Simulation summary

[r2SCAN+rVV10] Si(110) surface with all other sites capped by H, band of the bend of SiH bonded to three Si (4 modes per cell) at the reacting site after the step SiH3CH3(g) → SiH2CH3* + H* (at two bonded surface atoms (bare Si and bare Si)), 1.3 nm² supercell (remark: not checked against measurements; this method's intensities are noisy on Si and Ge, and weak ones by twofold or more; the product may have lower forms): IR band intensity per simulation cell (electric field along the surface normal) = 2.1 km/mol